{"formula": "HfTiAg10", "sg": "I4/mmm", "case": "+1% uniaxial strain along [001]", "xc": "AM05", "calculated bandgap [eV]": 0.00}
{"formula": "laitakarite (Bi₄Se₃)", "case": "+1.2% uniaxial deformation along [112̄0]", "xc": "r²SCAN+D3(BJ)", "calculated bandgap [eV]": 0.00}
{"formula": "TiPtS4", "sg": "P-3m1", "xc": "rev-vdW-DF2", "calculated bandgap [eV]": 0.00}
{"formula": "Hf₂TiSiO₈", "sg": "P2/m, No. 10", "case": "under 9 GPa pressure", "xc": "r²SCAN", "calculated bandgap [eV]": 2.63}